Computed values

MgIn3Ga2 (C2/m) / r2SCAN / convex hull distance ΔE_hull: 78 meV/atom
OsO4 (C2/c) / r²SCAN+rVV10 / Os-site Vzz: 0.57 ×10²¹ V/m² / asymmetry parameter of the electric field gradient at Os: 0.04 / Os quadrupolar coupling constant CQ (absolute value): 11.9 MHz / highest NQR transition frequency for Os: 5.97 MHz
AuSr3 (P4/mmm) / r2SCAN / DOS at the Fermi level: 0.55 per eV per atom
Pt3GeBi5 (P31m) / r²SCAN+rVV10 / Pt-site Vzz: 4.83 ×10²¹ V/m² / asymmetry parameter of the electric field gradient at Pt: 0.68